Computed values

Within r²SCAN+D4, triclinic PH$_3$BrCl$_3$ [No. 1] (treated as non-magnetic) is found to have a formation energy of -0.38 eV/atom. triclinic FeZnO$_3$ [No. 2] (double counting: following, kelvin: 600) was studied in PBEsol+DMFT at 600 K, paramagnetic, where its gap of the paramagnet by DMFT equals 0.6 eV, its paramagnet's largest lasting local moment along one axis by DMFT equals 3.9 μB and its largest instantaneous local moment along one axis by DMFT equals 3.97 μB.